DFT results

[r2SCAN+rVV10] tetragonal (P42/nmc) ZrO2 with Lu on 12.5% of the cation sites and Ta on 12.5% of the cation sites, stress-free, one quasi-random Zr24Lu4Ta4O64 cell: average effective coordination number of Lu = 7.6, average first-shell bond length of Lu = 2.278 angstrom, average effective coordination number of Zr = 6.8, average first-shell bond length of Zr = 2.156 angstrom, average effective coordination number of Ta = 4.8, average first-shell bond length of Ta = 1.948 angstrom
[r2SCAN+rVV10] NF3 on O-precovered Ir(111) (quarter monolayer, fcc hollows, 2×2 periodicity), coverage 0.98 per nm², intact (remark: at best metastable, as a reacted form is lower in r2SCAN+rVV10): substrate deformation energy E_def,sub = 0.17 eV, E_def(adsorbate) = 0.00 eV, adsorbate-surface interaction energy E_int at the adsorbed geometry = -0.82 eV, nonlocal vdW term of the adsorption energy = -0.33 eV, change in zero-point energy upon adsorption = 0.02 eV, top harmonic vibrational wavenumber of the adsorbate = 811 1/cm
[harmonic transition-state theory on RPBE//rev-vdW-DF2] dissociation of adsorbed CH3OH into adsorbed CH3O and H on W(110): log10 k_fwd (s⁻¹) at 200 °C = 9.3, log10 k_fwd (s⁻¹) at 300 °C = 9.9, log10 k_fwd (s⁻¹) at 400 °C = 10.3, log10(k_rev/s⁻¹) at 300 °C, per site at unit coverages = -0.9, log10 of the reaction probability per gas-surface collision at 300 °C = -3.9
[r2SCAN-D4//ωB97X-D3(BJ)] gaseous SiI4, name: silicon tetraiodide (remark: not checked against measurements): adiabatic ionization energy (AIE) including structural rearrangement of the cation = 8.94 eV, VEA = 1.05 eV, adiabatic electron affinity = 1.96 eV, anion vertical detachment energy = 2.74 eV
[RPBE//rev-vdW-DF2] reaction CuI* + Al* → AlI* + Cu* on Cu(111) (remark: this method puts whole depositions too far uphill): ΔrE for separately adsorbed species = -0.66 eV
[optB88-vdW//rev-vdW-DF2] CH3C(CH)N/Mo(110) (remark: the same calculation in rev-vdW-DF2 missed its lab check): ΔEf (vs. CH4(g), NH3(g), H2(g)) = 0.99 eV
[r2SCAN meta-GGA] Al3Sc (No. 221), free-standing wire, 1.73 nm across and running along [100],, 56 atoms per repeat, as Al42Sc14: Fermi-level DOS per atom = 0.238 states/(eV atom)
[HSE06 hybrid DFT] (Li, B)-codoped w-ZnO with Li on 25% and B on 25% of cation sites, stress-free, one quasi-random Zn24Li12B12O48 cell (remark: this method missed its lab check): calculated band gap (counting any defect levels) = 3.6 eV